First-principles data

[DD-r²SCAN] magnesium oxide (space group Fm3̄m), complex formed by an O vacancy and Ga replacing Mg, lowest-energy configuration for each charge state (remark: not checked against measurements): lowest principal value of the defect elastic dipole, q = +1, Fermi energy at the valence-band maximum (expansion positive) = -1.4 eV, intermediate principal double-force moment of the defect (elastic dipole, positive = expansive), charge +1, Fermi level at the top of the valence band = 2.1 eV, P_max(q = +1, E_F = E_VBM), largest eigenvalue of the elastic dipole tensor (positive = expansion) = 2.1 eV
[DD-PBE0 on HSE06 geometries] θ-alumina (space group C2/m), complex formed by an Al vacancy and Hf replacing Al, charge +1, spin 3/2, on the Al site with 4 O at a mean 1.77 Å and the Al site with 4 O at a mean 1.77 Å, about Cs symmetry, nucleus: Al with 6 O at 1.81 to 2.01 Å, 3.51 Å from the atom with the most spin (remark: the ground state is unsure): ²⁷Al nuclear quadrupole coupling constant (NQCC) = -6.28 MHz, Voronoi atomic spin population ρ = -0.003 electrons
[PBEsol on HSE06 geometries] 4H-silicon carbide, complex formed by Ti replacing Si and Be replacing Si, 4H polytype, charge 0, spin 1, on the hexagonal site of Si and the quasi-cubic site of Si, about Cs symmetry, nucleus: Ti with 4 C at 1.99 to 2.06 Å, part of the defect, 4.33 Å from the atom with the most spin (remark: transition-metal guests' couplings missed their lab check; the orbital term is left out, and may be large): axial component of the ⁴⁷Ti hyperfine tensor, (A∥ − a_iso)/2 = -1.52 MHz
[PBE0-D3(BJ) on r²SCAN+rVV10 geometries] La₂Hf₂O₇ (amorphous), reaction La-O + HF → La-F + H-O of one molecule with one La-O bond, one La–O bond (2.39 Å, chosen for a low saddle-point energy), La under attack 8-fold coordinated by O, leaving O shared by 1 Hf and 2 La at 100° and 115° to the bond (remark: a learned potential made the glass; the molecule falls apart with no barrier; the attacked bond doesn't fully break): calculated zone-centre energy gap of the cell at the product geometry = 5.85 eV
[HSE06+D3(BJ)] an O dangling bond (backed by one Si) with added H near the interface of amorphous SiO2 on monolayer MoS2, 0.8 Å into the amorphous SiO2 from interface 2 (remark: one site in one model; a lower structure may be missing; this method missed its lab check): H binding energy vs. the free atom, positive when bound, E_F at the 1L-MoS₂ mid-gap = 4.88 eV, E_b relative to an isolated H atom (positive if bound), E_F at the conduction-band minimum of monolayer MoS₂ = 3.82 eV
[HISS] silicon-I, complex formed by F in an interstitial position and substitutional Pt, N↑ − N↓ equivalent to 1 μB at q = 0 and 0 μB at q = -1, higher-lying local minimum at q = 0 (remark: from an extrapolated curve; such barriers missed their lab check, and real ones can be far lower): classical barrier to electron trapping by the defect in charge state 0, from configuration-coordinate curves = 0.47 eV, classical hole trapping barrier from configuration-coordinate potential energy curves, defect charge -1 before capture = 0.56 eV
[r²SCAN+rVV10] low-cristobalite SiO₂(101) (single-silanol coverage: 4.9 nm⁻²), band of the Si-O stretch of OH bonded to Si (one mode per cell) at the reacting site after the step O-HfCl(OH)2* + H2O → O-Hf(OH)3* + HCl (earlier: HfCl4 binds at O-H and loses Cl as HCl, then H2O replaces the grafted group's Cl with OH, releasing HCl (twice)), slab model with a cell area of 1.6 nm² (remark: such values missed their lab check in r2SCAN+rVV10; the product may have lower forms): harm. freq. = 960 cm⁻¹, vibrational wavenumber in the harmonic approximation with hydrogen exchanged for deuterium = 957 cm⁻¹
[r²SCAN ΔSCF on r²SCAN+rVV10 geometries] clean Si₀.₅Ge₀.₅(100)-p(2×2) with buckled dimers, Ru atom (bonded to 8 C, and to Si and Ge of the surface) of intact adsorbed RuCp2, coverage = 0.82/nm2 (remark: not checked against measurements; one random arrangement of the alloy; partly dissociated, with a bond stretched by over 18%; less sure for a transition metal in a compound): core-level Ru 3d5/2 binding-energy shift (relative to Ru bonded to 10 C in gaseous RuCp2) = -0.25 eV, initial-state part of the Ru 3d5/2 shift (relative to Ru bonded to 10 C in gaseous RuCp2) = 2.13 eV, final-state (screening) part of the Ru 3d5/2 shift (relative to Ru bonded to 10 C in gaseous RuCp2) = -2.38 eV
[r²SCAN+rVV10 on rev-vdW-DF2 geometries] pristine AlN(101̄0), ordered monolayer of the phosphonic acid C11H25O4P (R-PO(OH)2 → RPO3H* + H*, R = 11-hydroxyundecyl, H* on a surface anion), 3.24 molecules/nm², 1 per cell (remark: this kind of calculation missed its lab check; such changes were mostly too negative; protons moved, so the layer isn't quite the equation's product): WF shift vs. uncoated substrate (flat-band vacuum-level step) = 1.36 eV
[HSE06] monoclinic gallium oxide, complex formed by F replacing O and Ca replacing Ga, charge +1, spin 1/2, on the O site with 3 Ga at a mean 1.91 Å and the Ga site with 6 O at a mean 2.00 Å, about C1 symmetry, nucleus: Ga with 6 O at 1.93 to 2.07 Å, 2.07 Å from the atom with the most spin: C_Q(⁶⁹Ga) = 15.3 MHz, EFG asymmetry (V_xx − V_yy)/V_zz = 0.60, Voronoi atomic spin population ρ = -0.005 electrons, local s-channel spin population (PAW-sphere projection) = -0.003 electrons, PAW-sphere p spin population of the atom = -0.005 electrons
[HISS] N vacancy with extra Cl near the Si₃N₄/SiO₂ interface, 1.1 angstroms inside the SiO₂ (amorphous) from interface 1 (remark: one site in one model; shallow levels aren't counted): stable charge state at the CBM of amorphous Si₃N₄ = 0.00 e
[ωB97M-V/C-PCM//B3LYP-D4] cleavage of the Si-O bond in the HSQ model cluster SiH₂(OSiH₃)-OSiH₃ by aqueous F⁻, with 3 extra explicit water molecules and 1 M etchant, via an associative route (remark: this method missed its lab check; rough, as its top isn't a saddle): Gibbs free energy of activation ΔG‡ at 25 °C for the greatest climb from the reactants or any previously reached minimum = 67.5 kJ/mol, common logarithm of the transition-state theory (TST) rate per bond per second in 1 molar etchant at 25 °C = 1.0
[LDA] layered hexagonal ZnO, held flat, with Sc substituted on 8.33% of cation sites and 4.17% of cation sites left vacant for charge compensation, zero stress, one Zn₄₂Sc₄O₄₈ special quasirandom structure (SQS) (remark: not checked against measurements): relative energy with respect to the wurtzite phase = 64.2 meV per formula unit
[PBE0-D3(BJ)/SMD//B3LYP-D4 with no outer waters] the aqueous conversion of [Zr(C3H3O4)(OH)(H2O)4]²⁺ (pentagonal bipyramidal, singlet, ligand bound by 2 carboxyl O, protonated at carboxyl O) to [Zr(C3H3O4)(OH)(H2O)5]²⁺ (dodecahedral, singlet, ligand bound by 2 carboxyl O, protonated at carboxyl O), balanced by liquid water; ligand, in any protonation state: malonate (remark: not checked against measurements): change in standard Gibbs free energy at 25 °C = 10.5 kJ/mol
[r²SCAN on HSE06 geometries] hexagonal La2O3 (space group P-3m1), Hf on La's site next to a vacancy of La, charge -1, spin 1/2, about C1 symmetry, nucleus: O with 1 Hf at 2.09 Å, 1 O at 2.20 Å and 2 La at 2.41 to 2.56 Å, part of the defect, 2.2 Å from the atom with the most spin (remark: this charge is never the stable one; not fully relaxed; in a test radical the isotropic part was over 25% off the all-electron value): isotropic hyperfine parameter a for ¹⁷O = -89.8 MHz, ¹⁷O anisotropic HFCC A_aniso (A∥ = A_iso + 2A_aniso) = -71.0 MHz
[harmonic transition-state theory on RPBE//rev-vdW-DF2] reaction Ru(CH2CHCHCH2)(PhEt)* → Ru(PhEt)* + CH2CHCHCH2* on Ru(0001), PhEt: ethylbenzene (remark: a bond is so stretched that an adsorbate may be little more than its pieces; DFT didn't follow the whole path): decadic logarithm of the forward rate coefficient in s⁻¹ at 200 °C = -0.1, decadic logarithm of the forward rate coefficient in s⁻¹ at 300 °C = 2.0, decadic logarithm of the forward rate coefficient in s⁻¹ at 400 °C = 3.4
[binary-encounter-Bethe (BEB) theory on G0W0 levels//ωB97X-D3(BJ)] gaseous SbHMe, name: hydrido(methyl)antimony (remark: not checked against measurements): energy of the electron-impact ionisation cross-section maximum = 56 eV
[r2SCAN] a-InGaZnO (In:Ga:Zn = 10:1:1), O atom (bonded to 4 In at 2.12 to 2.27 Å) (the higher in coupling of 2 such), quenched, defect-free, sample ID 7 (remark: such values missed their lab check; a learned potential made the glass): NQCC C_Q for ¹⁷O = -2.08 MHz, electric-field-gradient (EFG) asymmetry η = 0.71
[r2SCAN] amorphous gallium zinc oxide with an atomic Ga:Zn ratio of 1:5, O atom (neighbours Zn at 1.89 Å (which has 2 O), Zn at 2.00 Å (4 O), Zn at 2.02 Å (4 O), Zn at 2.04 Å (4 O); 3.28 Å from the defect) at an O vacancy holding one H (charge 0; as H on metal; the missing O was bonded to 4 Zn; nearest metals Zn at 1.9 Å, Zn at 2.0 Å, Zn at 2.1 Å, Zn at 2.4 Å and Zn at 3.6 Å) (remark: not checked against measurements; a learned potential made the glass; this form is never the stable one in HSE06): ¹⁷O Fermi contact term = -39.0 MHz, principal ¹⁷O hyperfine coupling constant of smallest magnitude = -29.7 MHz, principal ¹⁷O hyperfine coupling constant of intermediate magnitude = -29.8 MHz, largest-magnitude principal component of the oxygen-17 hyperfine interaction = -57.5 MHz
[harmonic transition-state theory on r²SCAN+rVV10//rev-vdW-DF2] the reaction NbBr5* → NbBr4* + Br* on Si-terminated NbSi2(10-12) precovered with 9.8 H per nm², 1.53 nm² cell (remark: the same calculation in rev-vdW-DF2 missed its lab check on clean surfaces' barriers; the surface itself rearranges; the layer rearranges into a higher form than its reference, and a lower one may exist; it may split as it lands; may be too fast, as any rise to the separated fragments isn't counted): decadic logarithm of the forward rate coefficient in s⁻¹ at 200 °C = 11.5, decadic logarithm of the forward rate coefficient in s⁻¹ at 300 °C = 11.7, decadic logarithm of the forward rate coefficient in s⁻¹ at 400 °C = 11.9
[r²SCAN with half a core hole] amorphous gallium zinc oxide with an atomic Ga:Zn ratio of 2:1, O atom (neighbours Ga at 1.84 Å (which has 4 O), Ga at 1.86 Å (5 O), Ga at 1.96 Å (5 O)), quenched sample no. 8, free of defects, convolved with a 1 eV broadening function, energies calibrated on the observed peak of ZnO (remark: not checked against measurements; a learned potential made the glass): X-ray absorption cross-section σ at O K-edge peak 1 of 3 = 1.20 Mb, oxygen K-edge photoabsorption cross section at peak 2 of 3 = 1.04 Mb, O K-edge XANES intensity at the top of peak 3 of 3 (as a cross section) = 0.67 Mb
[ωB97X-D3(BJ)] Ti(NH₂)₂Br₂ + NH₃ → Ti(NH₂)₃Br + HBr TS (protolysis, gas phase), on the S = 0 spin surface: magnitude of ν_imag = 150 cm⁻¹, overall charge on the first reactant's atoms by Hirshfeld (stockholder) partitioning = -0.06 e
[r²SCAN+rVV10//rev-vdW-DF2] the reaction CoCl2* → CoCl* + Cl* on Si-terminated CoSi2(111) precovered with 5.4 CH3 per nm², 1.12 nm² cell (remark: the same calculation in rev-vdW-DF2 missed its lab check on clean surfaces' barriers; the saddle has no imaginary mode on a rigid slab; the surface itself rearranges): apparent activation energy relative to the gas-phase reactant = -2.78 eV, change in transition-state energy from the clean surface, with both energies relative to the gas = -0.09 eV
[r2SCAN] H impurity in the Σ5 (001) twist GB of fcc Cu, lowest-energy interstitial site, one solute atom per 0.64 nm² (remark: this method missed its lab check): solute trapping energy relative to an interstitial site in bulk Cu, negative if trapped = -0.19 eV
[PBEsol at r²SCAN's lattice] CuAu-type GaInAs₂, complex formed by a Ga vacancy and Si replacing In, In and Ga in alternate (001) planes (the real alloy is mostly random), charge -2, C1 symmetry, local vibrational mode: the 2nd highest of 3: ω_harm (64-site cell, 1 k-point) = 334 cm⁻¹
[vdW-DF2] PH3 adsorbed on bare IrO2(110), coverage 0.83 per nm², intact (remark: the same calculation in r2SCAN+rVV10 missed its lab check; the thin slab distorts; at best metastable, as a reacted form is lower in r2SCAN+rVV10): adsorbate binding energy E_b (more negative = stronger binding) = -2.08 eV
[DD-r²SCAN] rhombohedral LaAlO3 (space group R-3c), Co on Al's site, net spin 3 μB at charge -1 and 2 μB at charge -2: (1-/2-) level relative to the valence band maximum = 5.83 eV, (1-/2-) level's depth below the conduction band minimum = 0.41 eV
[rev-vdW-DF2//r²SCAN+rVV10] SnF4(001), reaction Sn* + 4 F* + 2 SiBr4(g) → Sn vacancy + SnF2Br2(g) + 2 SiFBr3(g) at a top Sn atom (originally bonded to 6 F), 1.65 nm² cell (remark: r2SCAN+rVV10 missed its lab check on which materials etch): ΔE_overall per atom removed = 1.15 eV
[PBEsol] wurtzite Zn₀.₆₇Mg₀.₃₃O:Ge with 4.17% cation-site substitution and 4.17% of cation sites vacant for charge compensation, zero stress, one Zn₂₈Mg₁₆Ge₂O₄₈ special quasirandom structure (SQS) (remark: not checked against measurements): thickness-mode electromechanical coupling coefficient kt² = 15.0 %
[r2SCAN] amorphous In-Ga-Zn oxide (In:Ga:Zn = 3:2:1), O atom (bonded to 2 In and 1 Ga; 2.63 Å from the defect) at an O vacancy (charge +2; the missing O was bonded to 4 In; nearest metals In at 2.3 Å, In at 2.4 Å, In at 2.6 Å, In at 2.7 Å and Ga at 3.3 Å) (remark: such values missed their lab check; a learned potential made the glass; the structure isn't a minimum in HSE06): NQCC C_Q for ¹⁷O = 5.45 MHz, electric-field-gradient (EFG) asymmetry η = 0.54
[HSE06] HZO (space group Pc), complex formed by Sr replacing Hf and C replacing O, polar orthorhombic phase, Hf and Zr in alternate (001) planes, charge +1, spin 1/2, on the O site with 2 Hf and 2 Zr at a mean 2.19 Å, about C1 symmetry, nucleus: O with 1 Hf at 2.06 Å, 2 Zr at 2.11 to 2.26 Å and 1 Sr at 2.45 Å, 2.78 Å from the atom with the most spin (remark: this charge is never the stable one): ¹⁷O principal hyperfine coupling constant (smallest in magnitude) = -10.6 MHz, ¹⁷O principal hyperfine coupling constant (middle by magnitude) = -10.8 MHz, ¹⁷O HFC principal value A_ii (greatest in magnitude) = -26.1 MHz, core contribution to the ¹⁷O Fermi contact term = 3.90 MHz
[LAK with a full core hole on r²SCAN geometries] amorphous indium zinc oxide with an atomic In:Zn ratio of 2:1, O atom (neighbours Zn at 1.92 Å (which has 4 O), In at 2.05 Å (5 O), In at 2.12 Å (5 O); 2.5 Å from the defect) at an O vacancy (charge +2; the missing O was bonded to 3 In and 1 Zn; nearest metals In at 2.3 Å, In at 2.5 Å, In at 2.6 Å, In at 2.8 Å and Zn at 2.9 Å), broadened by 1 eV, energy scale aligned to the experimental peak of ZnO (remark: such values missed their lab check; a learned potential made the glass; includes a lasting rearrangement of the glass): O K-edge absorption onset at a cross section of 0.25 Mb = 531.04 eV, normalized first moment of the O K-edge XAS spectrum over 528–548 eV = 538.38 eV, E_peak (O K-edge XAS, peak 1 of 5) = 532.8 eV, O K-edge XAS peak position (peak 2 of 5) = 537.1 eV, energy position of peak 3 of 5 in the O K-edge absorption spectrum = 539.8 eV, O K-edge NEXAFS peak position (4th of 5) = 542.2 eV